| compound | space group | case | functional | result |
|---|---|---|---|---|
| Ca2PF(010) surface | Pmmn | 10.6 Å slab | PBEsol+D3(BJ) | VBM depth below vacuum 2.24 eV |
| AuAlSeS | Cm | - | PBEsol | calculated Eg 1.21 eV |